TiCuSi in P63/mmc by DFT-PBEsol → elastic stiffness constant C33 204.4 GPa, elastic stiffness constant C44 104.0 GPa, Poisson's ratio (Voigt–Reuss–Hill average) 0.253, longitudinal wave speed c_L in a polycrystal 7.056 km s⁻¹, speed of sound (shear waves, polycrystal) 4.057 km s⁻¹, Debye temperature derived from elastic moduli 565.6 K
PtNi7 in P-6m2 by DFT-PBEsol → average volume per atom 11.1 Å^3/atom
Sc2Cu9Ga in P4/mmm by DFT-r2SCAN → computed E_gap 0.00 eV
BaPbTi2O6 in Amm2, +1.6% uniaxial strain along [010] by DFT-r2SCAN → computed E_gap 2.77 eV
CGe₄Si₄Sn in I4̄m2, tetragonal, shear strain of +4.5% between the [110] and [001] directions by DFT-r2SCAN → mean nearest-neighbour distance 2.288 Å, shortest Sn nearest-neighbour distance 2.547 Å, largest Sn–ligand distance in the first coordination shell 2.578 Å
orthorhombic iron disilicide, at 4 gigapascals by DFT-HSE06 → computed E_gap 1.71 eV; vs expt.: FeSi2 (Cmce) at ambient pressure: band gap = 0.88 eV (thermal gap extrapolated to 0 K, intrinsic range, resistivity vs temperature)
CrGaPt₆ in P4/mmm, tetragonal by MACE-MPA-0 (machine-learned potential) (remark: without LO-TO splitting) → maximum zone-center phonon frequency (no LO-TO splitting) 217 cm^-1
Rh₂Ta in Pnma, orthorhombic by DFT-PBEsol → formation energy per atom -0.57 eV per atom
Bi₂CaMgRb₂ in P4̄m2, tetragonal by DFT-PBEsol → electron effective mass 0.09 m₀
Mg2NiLi in Fm-3m by AM05 → computed E_gap 0.00 eV
HfNb3Co8Cu4 in Pm-3m by DFT-PBEsol → density 10.12 g cm⁻³, mean nearest-neighbour distance 2.488 Å, a-axis length 5.789 Å, average Cu-site bond length (8 nearest neighbors) 2.507 Å
CdHgSe₃Zn in P3m1, trigonal by Stillinger-Weber (force field) → arithmetic mean of the Voigt and Reuss shear moduli 25.53 GPa, Young's modulus (Voigt–Reuss–Hill average) 66.70 GPa, elastic stiffness constant C11 100.7 GPa, elastic stiffness constant C12 42.25 GPa, elastic stiffness constant C13 35.82 GPa, elastic stiffness constant C33 89.09 GPa
PtS₂Se₂Ti in P3̄m1, trigonal, biaxially strained by -0.75% in the (112̄0) plane by rVV10 → elastic strain energy 0.665 meV per atom, mean in-plane stress (negative in compression) -0.681 GPa
MgSe₆Zn₅ in P3m1, trigonal by GLLB-SC → electron effective mass 0.13 m₀
Cu₄GeLa₂Sb₃ in P4̄m2, tetragonal by DFT-HSE06 → computed E_gap 0.00 eV
Au5Zn4Ge in P4/mmm by DFT-PBEsol → average volume per atom 15.8 Å^3/atom
ordered Nb₃In₀.₅Ga₀.₅ in Pm3̄, cubic, +2.4% [111] uniaxial strain, lateral dimensions fixed by DFT-r2SCAN (remark: doubtful: the cells may differ in a second way, such as a distortion that only some of them made, so their differences needn't come from the stated change) → shortest Nb nearest-neighbour distance 2.567 Å, largest Nb–ligand distance in the first coordination shell 3.298 Å
oxygen (O) in P4₂/mnm, tetragonal by LDA+SOC → largest local magnetic moment (spin contribution) 0.802 μ_B, maximum magnitude of the site-projected orbital moment 0.001 μ_B
RuNi3Cu4 in Cmm2, +3.38% shear strain between [010] and [100] by DFT-PBEsol → average DOS within approximately ±0.2 eV of the Fermi level 1.217 states/eV per atom, spin polarization near E_F -28.31 %, largest local magnetic moment (spin contribution) 0.325 μ_B, elastic strain energy 5.142 meV per atom, σ_shear 4.296 GPa
Ti2Cu3Ni in Cmmm by DFT-HSE06 → formation energy per atom 0.06 eV per atom
Mo₂Te₈TiW in Imm2, orthorhombic, uniaxial strain ∥ [010]: +1.2% by r2SCAN+rVV10 → average DOS within approximately ±0.4 eV of the Fermi level 0.410 states/eV per atom, elastic strain energy 0.258 meV per atom, uniaxial stress (tension positive) 0.406 GPa
C₇H₇ClO₄ in P1̄, triclinic by rVV10 → computed lowest direct band-gap energy E_dir 2.709 eV
CrMo₂N₂Nb in P4mm, tetragonal, biaxially strained by +2% in the (001) plane by DFT-r2SCAN (remark: doubtful) → average DOS within approximately ±0.2 eV of the Fermi level 0.473 states/eV per atom, spin polarization near E_F 13.74 %, largest local magnetic moment (spin contribution) 2.899 μ_B, elastic strain energy 12.55 meV per atom, mean in-plane stress (negative in compression) 8.304 GPa
Al₃As₂InSb₂ in R3m, rhombohedral, biaxially strained by -0.75% in the (0001) plane by MACE-MPA-0 (machine-learned potential) → elastic strain energy 0.975 meV per atom, mean in-plane stress (negative in compression) -0.756 GPa